Calculated properties

1. Y2CuZn2 (space group C2/m): r2SCAN meta-GGA C44 39.4 GPa, C55 24.8 GPa, C66 22.9 GPa, C15 6.9 GPa, C25 5.1 GPa, C35 -7.4 GPa
2. beta-sodium manganese dioxide: r²SCAN+U C11 350 GPa, C12 48.4 GPa, C13 64.9 GPa, C22 130 GPa, C23 47.2 GPa, C33 215 GPa
3. cubic zirconium ruthenium carbide ZrRu3C (space group Pm-3m, no. 221): r2SCAN meta-GGA C11 542 GPa, C12 144 GPa, C44 149 GPa
4. monoclinic europium gallium arsenide Eu3Ga2As4 (space group C2/c, no. 15): r²SCAN+rVV10 C11 103 GPa, C12 26.9 GPa, C13 33.5 GPa, C22 123 GPa, C23 26.7 GPa, C33 82.5 GPa
5. cubic ordered Mg0.75Cd0.25Te (space group P-43m, no. 215): r²SCAN+rVV10 C11 49.9 GPa, C12 34.3 GPa, C44 18.8 GPa
6. Ba3Mg7Zn2 (space group R-3m): r2SCAN meta-GGA C11 41.5 GPa, C12 12.1 GPa, C13 26.5 GPa, C33 30.4 GPa, C44 16.6 GPa, C14 1.0 GPa
7. monoclinic calcium nickel carbide Ca4Ni3C5 (space group C2/m, no. 12): r2SCAN meta-GGA C44 33.8 GPa, C55 79.9 GPa, C66 14.8 GPa, C15 -20.4 GPa, C25 -0.9 GPa, C35 -18.5 GPa
8. rhombohedral intermetallic Ca3PdZn8 (space group R-3m, no. 166): r2SCAN meta-GGA C11 102 GPa, C12 48.6 GPa, C13 45.0 GPa, C33 141 GPa, C44 38.4 GPa, C14 4.5 GPa
9. orthorhombic intermetallic Sc8CoAl2 (space group Immm, no. 71): r2SCAN meta-GGA C11 135 GPa, C12 34.6 GPa, C13 39.1 GPa, C22 134 GPa, C23 32.9 GPa, C33 127 GPa
10. HfNiPt (space group P4/nmm): r2SCAN meta-GGA C11 244 GPa, C12 190 GPa, C13 156 GPa, C33 295 GPa, C44 75.5 GPa, C66 97.6 GPa
11. orthorhombic calcium tin phosphide Ca5Sn2P6 (space group Pbam, no. 55): r2SCAN meta-GGA C11 80.5 GPa, C12 57.1 GPa, C13 27.5 GPa, C22 71.2 GPa, C23 25.9 GPa, C33 121 GPa
12. triclinic C14H14MnN10 (space group P-1, no. 2): r²SCAN+rVV10 C45 -1.6 GPa, C46 1.2 GPa, C56 -1.5 GPa
13. cubic strontium disilicide (SrSi2) (space group P4_332, no. 212): r2SCAN meta-GGA C11 91.5 GPa, C12 49.2 GPa, C44 49.0 GPa
14. Mo6PtGa (space group Pm-3): r2SCAN meta-GGA C11 501 GPa, C12 146 GPa, C44 96.9 GPa
15. orthorhombic ruthenium boride Ru3B (space group Cmcm, no. 63): r2SCAN meta-GGA C44 12.4 GPa, C55 176 GPa, C66 184 GPa
16. YRhF7 (space group P21/c): r2SCAN meta-GGA C44 59.5 GPa, C55 44.9 GPa, C66 40.2 GPa, C15 16.4 GPa, C25 -20.2 GPa, C35 -5.5 GPa